Compound & Space group & System & Theory & Density of states within about 0.4 eV of the Fermi energy [states/eV per atom] \\
\hline
monoclinic TaTi3C & C2/m, #12 & phosphorus substitutional on carbon, 1 in 6 & SOGGA11 & 1.037 \\